First-principles data

ordered Si₀.₅Ge₀.₅(100) surface [Iba2, #45], 10.2 Å film, hydrogen-capped
functional: revPBE
electron affinity: 3.93 eV

ordered Hf₀.₅Zr₀.₅O₂ [Pmmn, #59]
functional: HSE06@PBE
calculated min. direct gap: 6.270 eV

Al₄GaB₇N₁₂ [P3m1, #156]
functional: GGA-PBEsol
calculated E_gap: 2.74 eV

BaSrTiHfO₆ [I4̄, #82]
functional: r2SCANh
remark: doubtful: it includes the strain energy of another functional's geometry
E_mix (ref. Sr₂TiHfO₆ and Ba₂TiHfO₆, both I4/m): 9.386 meV/atom

ordered In₀.₅Ga₀.₅Se [Cm, #8], two-dimensional crystal, 4 layers
functional: LDA
calculated E_gap: 0.91 eV

Hg₃STe₂ [P3m1, #156]
functional: Stillinger-Weber (force field)
average volume per atom: 30.5 Å3/atom

L12 FeNi3 [Pm-3m]
functional: GGA-PBE
magnetic moment per atom: 1.20 μB/atom
experiment: saturation moment per atom 1.2 μB (Cu3Au type, ordered, approximate)

PbCdF₄ (lead cadmium fluoride) [R3̄m, #166]
functional: MS2
remark: doubtful: it includes the strain energy of another functional's geometry
E_form: -2.20 eV atom⁻¹

LaPd₂Si₂ (lanthanum palladium silicide) [I4/mmm, #139], under +1.5% of biaxial strain in the (001) plane
functional: LDA
electronic density of states near the Fermi level (within about 0.4 eV): 0.506 states/eV per atom

ordered TiSi₀.₅Ge₀.₅ [P2/m, #10]
functional: GGA-PBE
E_form: -0.49 eV atom⁻¹

YP [Fm-3m], (001) surface, 8.4 Å film
functional: GGA-PBEsol
specific surface energy: 0.86 J m⁻²

TiVSi4 [F222]
functional: r²SCAN
average volume per atom: 13.2 Å3/atom

HgZnO2 [Cmmm], (110) surface, 6.1 Å film
functional: GGA-PBE
electron affinity: 5.30 eV

PtPdTe₂Se₂ [P3m1, #156], neutral native palladium interstitial, 36-atom cell, from the pure elements
functional: vdW-DF2
remark: doubtful: it includes the strain energy of another functional's geometry
ΔE_f: 2.27 eV

Mo₂Pt₂SSe₄Te₃ [Pm, #6]
functional: LDA
remark: doubtful: it includes the strain energy of another functional's geometry
E_form: -0.25 eV atom⁻¹

SnGe₃Se₂Te₂ [P1, #1]
functional: GGA-PBEsol
length of lattice vector a: 4.123 Å
b-axis length: 7.097 Å
c-axis length: 7.306 Å

Li3Au [Fm-3m], Ga substituting for Li (next to 8 Li), 1 in 24
functional: GGA-PBEsol
change in average atomic volume: -1.081 %

ordered Si₀.₅Ge₂.₅N₄ [R3̄m, #166]
functional: GGA-PBEsol
crystal density: 6.133 g cm⁻³
nearest-neighbor distance averaged over all atoms: 1.913 Å
length of lattice vector a: 5.779 Å
c-axis length: 14.13 Å
average bond length from Si to its 4 closest atoms: 1.922 Å
average bond length from Ge to its 4 closest atoms: 1.949 Å

Mg₄PBr₅(101̄0) surface [P6̄2m, #189], 20.4 Å film
functional: GGA-PBE
specific surface energy: 0.08 J m⁻²

ordered InSe₀.₅S₀.₅ [P3m1, #156], two-dimensional crystal, 3 layers
functional: PBE+D3(BJ)
nearest-neighbor distance averaged over all atoms: 2.593 Å
thickness between the outermost atoms: 21.59 Å
average interlayer spacing: 8.162 Å

Ca2Mg3Si [R-3m], Al substituting for Si, 1 in 4
functional: SevenNet-0 (machine-learned potential)
energy of substitution: 0.20 eV

ordered Al₀.₅In₁.₅O₃ [R3, #146], neutral hydrogen interstitial defect, 40-atom cell, from the pure elements
functional: GGA-PBEsol
remark: doubtful: it includes the strain energy of another functional's geometry
ΔE_f: 0.65 eV

InGa₂AlO₆ (indium gallium aluminum oxide) [R3, #146], neutral indium vacancy, 40-atom cell
functional: GGA-PBE
average outward breathing displacement of the defect's nearest neighbours: 0.103 Å
maximum atomic displacement in the host lattice: 0.371 Å

ordered As₂Te₀.₅Se₂.₅, two-dimensional crystal
functional: GGA-PBEsol
remark: doubtful
electron affinity: 3.76 eV

ScBiSb₂Te₆ [Cm, #8], two-dimensional crystal, 1 layer
functional: rVV10
calculated E_gap: 0.90 eV

Cd₂ZnTe₃ (cadmium zinc telluride) [Cmc2₁, #36]
functional: GGA-PBEsol
CBM effective mass: 0.07 m_e

A15 Nb₃Ga
functional: GGA-PBEsol
electronic density of states near the Fermi level (within about 0.4 eV): 1.255 states/eV per atom

SnPb₂CdZnSe₅ [Cm, #8]
functional: GGA-PBE
average volume per atom: 27.0 Å3/atom

BiSbSe3 [R3m], sheet, 2 layers
functional: r2SCAN+D3(BJ)
nearest-neighbor distance averaged over all atoms: 2.855 Å
thickness between the outermost atoms: 16.65 Å
average interlayer spacing: 9.729 Å

YNbSe₄ (yttrium niobium selenide) [P2/m, #10]
functional: r²SCAN
electronic density of states near the Fermi level (within about 0.2 eV): 0.150 states/eV per atom

palladium monosilicide [P4/nmm, #129]
functional: PW91
electronic density of states near the Fermi level (within about 0.2 eV): 0.252 states/eV per atom
mean magnitude of the group velocity on the Fermi surface: 7.105 10⁵ m/s

Ti-Ta-Mo compound TiTaMo₄ [Amm2, #38], neutral molybdenum vacancy (next to 4 Mo, 2 Ta and 2 Ti), 36-atom cell
functional: GGA-PBE
electronic density of states near the Fermi level (within about 0.4 eV): 0.783 states/eV per atom